First-principles data

[HSE06] tetragonal AgPd14Cr (P4/mmm, no. 123), neutral Pd vacancy (VPd) (site 1 of 5), cell size N_atoms = 32 (remark: doubtful): total spin magnetic moment of the cell = 0.852 Bohr magnetons